Calculated properties

We ran HSE06 ΔSCF on r²SCAN geometries on a complex of a phosphorus substitutional on silicon and a fluorine substitutional on oxygen in α-quartz SiO2 (space group No. 154) (charge 0, atom: F with 1 Si at 1.58 Å, part of the defect) (remark: such values missed their lab check, which had only other elements) and found that its F 1s BE shift referenced to the fluorine-on-oxygen defect with charge +1 is -4.16 eV. We ran r²SCAN with a full core hole on an O atom (neighbours Ga at 1.83 Å (which has 5 O), In at 2.08 Å (6 O), In at 2.25 Å (6 O)) in amorphous InGaZnO4 (defect-free, quenched sample 3, 1 eV broadening, energy scale calibrated to ZnO's measured peak) (remark: such values missed their lab check; a learned potential made the glass) and found that its oxygen K-edge XAS onset (0.25 Mb cross-section threshold) is 531.27 eV, its center of gravity of the O K-edge absorption from 528 to 548 eV is 538.65 eV, its photon energy of the 1st of 3 absorption maxima at the oxygen K edge is 533.9 eV, its absorption peak position E_peak at the O K edge (peak 2 of 3) is 540.1 eV and its O K-edge absorption peak energy (3rd of 3 peaks) is 542.7 eV.